Computed values

Compound, Symmetry, System, Theory, Result
LaZnGa₃, -, "film, in (100) orientation,, approximately 9 Å thick, with Tl on the outermost Ga sites", MVS, work function Φ 3.93 eV
(100) Co₂NiCu surface, I4̄m2, 3.5 Å thick film, DFT-r2SCAN, net magnetic moment μ 1.14 μB/atom
CaLa₄Te₅, I4/m, -, r2SCAN+D3(BJ)-ATM, electronic density of states near the Fermi level (within about 0.4 eV) 0.582 states/eV per atom
(112̄0) KPF₆ surface, R3̄, 3.7 Å thick film, vdW-DF-cx, ionization potential (IP) 8.69 eV